DFT results

Within r2SCAN, a neutral selenium vacancy defect (v_Se) in tetragonal Li2HgSiSe4 (I-42m, No. 121) (32-atom cell, from the pure elements) is found to have a defect formation enthalpy ΔHf of 2.65 eV.

Within PET-MAD-S 1.6 (machine-learned potential), monoclinic Sr4Cu4Si3Ge5 (Cm, No. 8) is found to have a cell volume per atom of 20.1 Å3/atom.

Within PBEsol, Rb2LiAlF6 (P-3m1) is found to have an elastic modulus C13 of 1.89 GPa, an elastic modulus C33 of 83.60 GPa, an elastic modulus C44 of 1.78 GPa and a Poisson's ratio (Voigt–Reuss–Hill average) of 0.339.

Within HSE06, a neutral selenium vacancy defect (v_Se) (site 4 of 6) in monoclinic WMo3Se6Te2 (Pm, No. 6) (24-atom cell) is found to have a computed largest energy gap near the Fermi level of 0.496 eV and a computed HOMO-LUMO gap of 0.496 eV.

tetragonal Zr5Ni2Pt (P-4m2, No. 115) was studied in PBEsol, where its formation energy per atom equals -0.34 eV per atom.

the (100) tetragonal La3GeN surface (P4/mbm, No. 127) (7.0 Å film) was studied in r2SCAN+rVV10+SOC, where its electron work function equals 2.64 eV.

Within MS-PBEl, the (11-20) hexagonal HfNiP surface (P63/mmc, No. 194) (7.4 Å film) is found to have an electron work function of 3.88 eV.

the (001) monoclinic SrSnS2 surface (P21/m, No. 11) (11.8 Å film) was studied in r2SCAN, where its surface formation energy equals 0.41 J/m^2.

Co5CuAl6 (Cmmm) was studied in HSE06 (remark: doubtful: it includes the strain energy of another functional's geometry), where its formation energy per atom equals -0.47 eV per atom.

the (110) tetragonal YHf4Ru5 surface (P4/mmm, No. 123) (9.1 Å film) was studied in HISS, where its electronic density of states near the Fermi level (within about 0.2 eV) equals 0.473 states/eV per atom.

tetragonal VTe4 (P4/nbm, No. 125) was studied in PBEsol+DMFT, where its largest long-lived d-shell local moment in the paramagnetic state equals 1.570 Bohr magnetons and its largest instantaneous d-electron local moment equals 2.266 Bohr magnetons.

Within HSEsol, the (100) tetragonal CaScPt2Al surface (I-4m2, No. 119) (10.4 Å film) is found to have an electron work function of 3.49 eV.